When Co(PF2)(PF3)2 on Al/Co-terminated CoAl(110) is calculated with rev-vdW-DF2 (remark: the program warned about an electronic state), the shortest bond from adsorbate Co to surface Al is 2.36 Å, the shortest bond from adsorbate Co to surface Co is 2.57 Å, the shortest bond from adsorbate P to surface Co is 2.16 Å, the shortest bond from adsorbate P to surface Al is 2.66 Å, the longest Co-P bond length within the adsorbate is 2.17 Å and the longest F-P bond length within the adsorbate is 1.65 Å.